First-principles data

crystal  space group  case  functional  remark  binding energy (positive if they attract) [eV]
ruthenium  P6₃/mmc, hexagonal  B-N interstitial pair, supercell: 96 sites, separation: 2.70 Å, shared host neighbors: 2, Ru neighbors: 6 for B, 6 for N  DFT (r2SCAN)  not checked against measurements; may not be converged with the cell's size  -0.278